With HISS, we obtain for the Al3Rh(11-20) surface [#194] (8.5 Å thick film) a DOS within ~0.2 eV of E_F of 0.215 states/eV per atom.
With HSE06 hybrid DFT, we obtain for the Ga3Rh2Ru(10-10) surface [#164] (7.3 Å thick film) a calculated energy band gap of 0.0 eV.
Calculations on a Fe-on-Zn substitution (Fe_Zn) (site 2 of 2) in BHO4Zn2 [#4] (1 in every 8 substituted) with DFT (PBEsol) yield a net spin magnetic moment per cell of 4 μ_B and a largest on-site spin moment of 3.285 μ_B.
Calculations on the Hf2NiTa(1 1 0) surface [#123] (8.8 Å thick film) with HSE06 hybrid DFT yield a DOS within ~0.2 eV of E_F of 0.772 states/eV per atom.
Calculations on Li3Ta3O8N [P1] (far pair) with r2SCAN meta-GGA yield a net spin magnetic moment per cell of 2 μ_B and a largest on-site spin moment of 1.411 μ_B.
With optB88-vdW, we obtain for a neutral Hf antisite on the Zr site (Hf_Zr) (next to 2 C and 4 N) in CHf3N3Zr3 [#1] (supercell size: 30 atoms) a DOS within ~0.4 eV of E_F of 0.558 states/eV per atom.
Calculations on the AuBaS3Sc(0 1 0) surface [#11] (3.9 Å thick film) with HSE06 hybrid DFT yield a calculated minimum direct energy gap of 3.776 eV.
With r2SCAN+SOC, we obtain for a Sn-on-In substitution (Sn_In) (site 3 of 3) in In5La3 [#63] (1 in every 20 substituted) a DOS within ~0.4 eV of E_F of 0.649 states/eV per atom.
With HISS, we obtain for the CoCu2Pt(1 1 0) surface [#99] (7.5 Å thick film) a DOS within ~0.2 eV of E_F of 0.275 states/eV per atom, an electron spin polarization in an energy window around E_F of -24.30 % and a largest on-site spin moment of 2.447 μ_B.
Calculations on HfNbAu [P4/nmm] with DFT (PBEsol) yield a volume of 18 Å3/atom.
With DFT (PBEsol), we obtain for the CoFePt(11-20) surface [#187] (4.1 Å thick film) a DOS within ~0.2 eV of E_F of 0.920 states/eV per atom, an electron spin polarization in an energy window around E_F of -63.50 % and a largest on-site spin moment of 2.935 μ_B.
With r2SCAN meta-GGA, we obtain for the NbSb4V(0 1 0) surface [#8] (5.4 Å thick film) a DOS within ~0.2 eV of E_F of 0.702 states/eV per atom.